Computed values

DFT-PBEsol run on rubidium yttrium scandium sulfide Rb2YScS4 in P-3m1, No. 164 finished: CBM effective mass = 0.66 m₀
DFT (r2SCAN) run on manganese germanide Mn2Ge, slab cut parallel to the (10-10) plane, approx. thickness 14 Å, Ni instead of the outermost Mn finished: DOS near EF (about ±0.2 eV) = 0.559 states/eV per atom, spin polarization P close to the Fermi level = -24.52 %, largest atomic spin magnetic moment = 3.726 μB
r2SCAN+D3(BJ) run on H4MnSOCl2 in C2, No. 5 (remark: doubtful) finished: CBM effective mass = 2.02 m₀
rev-vdW-DF2 run on Al4N2PAs in P3m1, No. 156, neutral vacant N site (Va_N) (site 2 of 2), cell size N_atoms = 32 finished: DOS near EF (about ±0.4 eV) = 0.134 states/eV per atom
DFT-PBEsol run on Eu2Sn2O7 (europium stannate) in Fd-3m, No. 227, neutral vacant O site (Va_O) (next to 4 Eu), 44-site supercell, all Δμ = 0 relative to the elemental phases finished: E_form = 3.30 eV
hybrid DFT (HSE06) run on barium strontium manganese oxide BaSrMnO4 in I4mm, No. 107, Sr-site Y (Y_Sr), 1 out of 4 (remark: doubtful: it includes the strain energy of another functional's geometry) finished: energy of substitution = -2.26 eV
BEEF-vdW run on barium iridium palladium oxide BaIrPdO6 in P312, No. 149 finished: DOS near EF (about ±0.2 eV) = 0.276 states/eV per atom, spin polarization P close to the Fermi level = 0.33 %, largest atomic spin magnetic moment = 1.341 μB
DFT (r2SCAN) run on cadmium mercury zinc telluride CdHg4Zn3Te8 in Cm, No. 8, Hg-site Au (Au_Hg) (site 1 of 4), 1 out of 12 finished: energy of substitution = 0.62 eV
DFT (r2SCAN) run on V5RuGa2 in P-4m2 finished: cell length a = 4.712 Å, length of lattice vector c = 4.793 Å
r2SCAN+D4 run on scheelite-type BiLiF4(101) slab, d_slab = 9.6 Å finished: surface energy γ = 0.67 J m-2
DFT-PBEsol run on HfSi2O6 in C2/c, No. 15 finished: formation energy from the elements = -3.06 eV atom⁻¹
DFT-PBEsol run on Au9Sn in C2/m (remark: without LO-TO splitting) finished: highest Γ-point phonon frequency = 138 1/cm
r2SCAN+D3(BJ) run on TiSi4C5 in Cm, P substituting for C (site 3 of 5), 10% P finished: computed width of the largest electronic gap close to EF = 1.460 eV, computed gap between the highest occupied and lowest unoccupied levels = 0.000 eV
DFT (r2SCAN) run on intermetallic TaWMo in Fmm2, No. 42 finished: DOS near EF (about ±0.2 eV) = 0.465 states/eV per atom, average vF = 7.546 10⁵ m/s
hybrid DFT (HSE06) run on tin germanide SnGe7 in C2/m, No. 12, neutral vacant Ge site (Va_Ge) (site 5 of 5), 32-site supercell, μ_Ge at the Ge-rich limit (remark: doubtful: it includes the strain energy of another functional's geometry) finished: E_form = 2.42 eV
DFT-PBEsol run on Hf2S in P63/mmc, Pd substituting for Hf, 3.57% Pd finished: DOS near EF (about ±0.4 eV) = 0.471 states/eV per atom